| Compound | Symmetry | Functional | Result |
|---|---|---|---|
| CsRb2MnO4 | I-42m, tetragonal | r²SCAN+U shifted to the HSE06 gap | refractive index at 589 nm (across c) 1.79; refractive index at 589 nm (along c) 1.77 |
| CsRbSiTeSeS | C2/m, monoclinic | r²SCAN+rVV10 shifted to the HSE06 gap | onset of direct absorption at 1 per μm 3.28 eV; calculated onset above band gap 0.35 eV; onset of direct absorption at 10 per μm 3.91 eV; direct absorption at 589 nm 0.00 per μm; efficiency of an ideal solar cell 0.5 μm thick by direct absorption 2.2 % |
| ScHf2Pd3 | Imma, orthorhombic | r²SCAN | states at the Fermi level 0.80 per eV per atom |
| RbAu4In6 | P-6m2, hexagonal | r²SCAN | electrons per atom (filled shells, In 5p) 2.0; band centre from the Fermi level (filled shells, In 5p) -3.60 eV |
| Pb2V3O9 | Cc | r²SCAN+U | formation energy -2.17 eV per atom |
| CeNi2Sb2 | P4/nmm, tetragonal | r²SCAN | electrons per atom (filled shells, Sb 5s) 1.6; band centre from the Fermi level (filled shells, Sb 5s) -10.09 eV; electrons per atom (filled shells, Sb 5p) 3.5; band centre from the Fermi level (filled shells, Sb 5p) -3.82 eV |
| YO2 | P-1 | r²SCAN | energy above hull 72 meV/atom; cohesive energy 6.43 eV/atom; density 4.95 g/cm³ |
| YBiTe | P4/nmm, tetragonal | r²SCAN+rVV10 | states at the Fermi level 0.12 per eV per atom |
| Cs3SrMg2Cl9 | P-3m1, trigonal | r²SCAN+rVV10 | mean electron effective mass 0.41 electron masses |
| PdSi64 | P-43m, cubic | r²SCAN | volume 20.0 Å³ per atom |
| YTi2Pd8 | C2/m, monoclinic | r²SCAN | formation energy -0.66 eV per atom |
| Ta2Sb2S7 | Imm2, orthorhombic | r²SCAN+rVV10 | bulk over shear modulus 1.16; longitudinal sound speed 3.33 km/s; transverse sound speed 2.11 km/s; mean sound speed 2.32 km/s; Debye temperature 235 K; minimum lattice thermal conductivity 0.49 W/(m K) |
| C15H20O3 | P21 | r²SCAN+rVV10 | mean Bader basin volume (C) 8.9 Å³; mean Bader basin volume (H) 6.8 Å³; mean Bader basin volume (O) 14.9 Å³ |
| Ca6RhAg2 | P-62m, hexagonal | r²SCAN | states at the Fermi level 0.45 per eV per atom |
| YZnF5 | C2/c | HSE | calculated least direct gap 7.71 eV; calculated band gap with spin-orbit coupling 7.71 eV |
| C20H14CuN10O14S4 | P-1 | r²SCAN+rVV10 | gap slope with pressure -73.8 meV/GPa; calculated gap slope with log volume 1.00 eV; calculated least direct gap slope with log volume 0.51 eV; hydrostatic bulk modulus 13.5 GPa |
| TiNbAl | Pnma, orthorhombic | r²SCAN | states at the Fermi level 0.76 per eV per atom |
| Tb3Ga5 | Pnma, orthorhombic | r²SCAN | formation energy -0.75 eV per atom |
| hexagonal Laves phase VBe2 | - | r²SCAN | mean Bader charge (V) 0.52 e |
| CoFe5(PO4)6 | R3, rhombohedral | r²SCAN+U | field gradient Vzz (Co) -19.3 ×10²¹ V/m²; field gradient's asymmetry (Co) 0.00; quadrupole coupling size (Co) 196 MHz; highest NQR line (Co) 42.1 MHz |
| Ca2AlGe2 | P4/mbm, tetragonal | r²SCAN | colour CIELAB (L*) 75; colour CIELAB (a*) 0.00; colour CIELAB (b*) 0.00; colour CIELAB (C*) 0.00 |
| Ti5Co4In | P4/mmm, tetragonal | r²SCAN | resistivity times mean free path along worst axis 34.2 ×10⁻¹⁶ Ω m²; spin polarisation of current 46 % |
| YPu5P6 | C2/m, monoclinic | r²SCAN | magnetisation 1.03 T; spin polarisation at Fermi level 90 % |
| Y8AsP3S4 | R-3m | r²SCAN | interband ε2 (3 eV) 5.2; interband ε2 (5 eV) 7.2 |
| Hf6MnPt2 | Amm2, orthorhombic | r²SCAN | net magnetic moment 0.01 μB per atom |
| Fe4Pt5Zn | P4/mmm, tetragonal | r²SCAN | mean Bader basin volume (Fe) 10.0 Å³; mean Bader basin volume (Pt) 17.8 Å³; mean Bader basin volume (Zn) 10.2 Å³ |
| CsFeO4 | Pnma | r²SCAN+U | volume 18.9 Å³ per atom |
| AgZn6Al2 | C2/m, monoclinic | r²SCAN | reflectance (450 nm) 70 %; reflectance (550 nm) 70 %; reflectance (633 nm) 69 %; reflectance (650 nm) 68 % |
| Cu2Fe3Sb(PO4)6 | P1, triclinic | r²SCAN+U | nearest neighbours (P–O) 1.50 Å; nearest neighbours (Fe–O) 1.91 Å; nearest neighbours (Sb–O) 1.92 Å; nearest neighbours (Cu–O) 1.97 Å |
| BaNiCuSi | P6_3mc, hexagonal | r²SCAN | nearest neighbours (Ni–Si) 2.37 Å; nearest neighbours (Cu–Si) 2.40 Å; nearest neighbours (Ba–Cu) 3.14 Å |
| RbMnSn2I8 | P-1, triclinic | r²SCAN+U+rVV10 | formation energy -0.69 eV per atom |
| La2Au3Al6 | P-62m, hexagonal | r²SCAN | states at the Fermi level per eV per atom of its element (La 5d) 1.07; states at the Fermi level per eV per atom of its element (La 4f) 0.11; states at the Fermi level per eV per atom of its element (Au 5d) 0.089; states at the Fermi level per eV per atom of its element (Al 3p) 0.49 |